First-principles data

## trigonal MgCd5S6 (No. 157), +3% uniaxial strain along [0001]
DFT (r2SCAN) results
average electron effective mass: 0.18 m_e

## tetragonal Pb3Ti2SnO9 (No. 99), +2% biaxial strain in the (100) plane, other dimensions held
DFT (PBEsol) results
average nearest-neighbor distance: 2.052 Å
distance from lead to the closest atom in its first coordination shell: 2.503 Å
distance from lead to the furthest atom in its first coordination sphere: 3.216 Å

## monoclinic ordered Ge0.5Si1.5C3 (No. 8), +2.4% biaxial strain in the (010) plane
CHGNet 0.3.0 (machine-learned potential) results
remark: doubtful: it relaxed to a cell whose proportions differ from the given one's by over 8%
strain energy: 16.61 meV per atom
direction-averaged in-plane stress σ_ip (positive for tension): 10.89 GPa

## orthorhombic Si8CGe7 (No. 38)
DFT (r2SCAN) results
DOS within ~0.4 eV of E_F: 0.048 states/eV per atom

## LaAl2Ga2 (P-3m1)
PBE+D3(BJ) results
DOS within ~0.2 eV of E_F: 0.455 states/eV per atom

## rhombohedral BaPb3 (No. 166)
DFT (PBE) results
DOS within ~0.4 eV of E_F: 0.467 states/eV per atom

## Ba4ScSbTa2O12 (P4/mmm), -1% uniaxial strain along [110]
DFT (PBEsol) results
average volume per atom: 14.2 A^3/atom

## tetragonal W3Al5 (No. 123)
PET-OMAD-S (machine-learned potential) results
average volume per atom: 15.1 A^3/atom